We ran r2SCAN+rVV10 on TiH2Se2 (C2/m) and found that its calculated band gap is 0.0 eV.

We ran DFT-HSE06 on Cs3VBr7 (P4/mbm) and found that its calculated band gap is 1.5 eV.

We ran DFT-HSE06 on AuGaSn (P-1) and found that its calculated band gap is 0.0 eV.

We ran r2SCAN+U+rVV10 on CsPbCo2Br8 (R-3) and found that its calculated band gap is 0.0 eV.

When Ni5O8 (C2/m) is calculated with GW (G₀W₀@r2SCAN), the calculated band gap is 1.3 eV.

When LiAgAl2Te4 (I-4) is calculated with r2SCAN+rVV10, the calculated band gap is 2.4 eV.

When Ca6ZrSe8 (Fm-3m) is calculated with DFT-HSE06, the calculated band gap is 2.5 eV.

When Ca2NF (Fd-3m) is calculated with DFT-r2SCAN, the calculated band gap is 2.3 eV.

When Ca2Ge2Sb (P4/mbm) is calculated with r2SCAN+rVV10, the calculated band gap is 0.0 eV.

We ran DFT-HSE06 on IrN2Cl4 (P-1) and found that its calculated band gap is 1.1 eV.

We ran DFT-HSE06 on Pb2HgO2Br2 (C2/m) and found that its calculated band gap is 3.0 eV.

When CsRbK2Sb2O5 (Cm) is calculated with DFT-HSE06, the calculated band gap is 4.0 eV.